Calculated properties

compound & system & theory & remark & result \\
\hline
model of the native oxide film on cobalt, wurtzite CoO(0001) with bridging OH at a surface density of 5.7 nm⁻² & reaction O-H* + Hf(NMe2)4 → O-Hf(NMe2)3* + HNMe2 (Hf(NMe2)4 = tetrakis(dimethylamido)hafnium) at a full inhibitor layer of bis(dimethylamino)dimethylsilane (bound by SiMe2(NMe2)2 + H* → SiC4H12N* + C2H7N; 2.8 per nm²), supercell area of 1.40 nm² & r2SCAN+rVV10 & not checked against measurements; from a constrained structure, not a true saddle & E$_{TS}$ relative to the separated reactants 4.83 eV; transition-state energy relative to the adsorbed state 5.49 eV \\
amorphous Al$_{2}$O$_{3}$ surface with an OH density of 7.2 nm⁻² & reaction O-H* + InCp → O-In* + CpH (InCp = (cyclopentadienyl)indium) at a full inhibitor layer of aniline (bound by aniline + OH* → C6H6N* + H2O; 4.5 per nm²), supercell area of 1.11 nm² & HSE06-D3(BJ)//r2SCAN+rVV10 & not checked against measurements; one patch of a glass that a learned potential made; the slab has a lower form & E$_{TS}$ relative to the separated reactants 1.69 eV; transition-state energy relative to the adsorbed state 2.04 eV; ΔE$_{TS}$, inhibited minus uninhibited surface, each at its best site 1.83 eV; adsorbed-product state energy with respect to the isolated reactants 0.02 eV; reaction energy between isolated reactants and isolated products 0.36 eV \\